SiOCH, modeled as methylated amorphous SiO₂ with 2.8 Si-CH₃ and 1.4 OH per nm², bis(ethylcyclopentadienyl)ruthenium adsorbed on a full inhibitor layer of butyltrihydroxysilane (bound by Si(nBu)(OH)3 → SiC4H11O3* + H*; 2.8 per nm²), supercell area 1.45 nm², p_gas = 10 Pa by transition-state theory on optB88-vdW//r²SCAN+rVV10 (remark: not checked against measurements; one patch of a glass that a learned potential made; the slab may have a lower form; with estimated vibrations) -> log10 θ_eq of the intact molecule at 250 °C, neglecting reactions -4.7
amorphous Si₃N₄ with 4.3×10¹⁴ cm⁻² NH₂ and 4.3×10¹⁴ cm⁻² NH, WCl5 adsorbed on a full inhibitor layer of acetylacetone (enol) (bound by Hacac + NH2* → C5H7O2* + NH3; 3.4 per nm²), supercell area 1.16 nm², p_gas = 10 Pa by transition-state theory on optB88-vdW//r²SCAN+rVV10 (remark: not checked against measurements; one patch of a glass that a learned potential made; the slab has a lower form; with estimated vibrations) -> log10 θ_eq of the intact molecule at 400 °C, neglecting reactions -1.8